First-principles data

Crystal	System	Method	Remark	Enthalpy of mixing from the two-dimensional end members InGa2Se2S and InAl2Se2S of the same structure type [meV/atom]
InAlGaSe2S	sheet	PBE+D3(BJ)	doubtful: it includes the strain energy of another functional's geometry	-10.93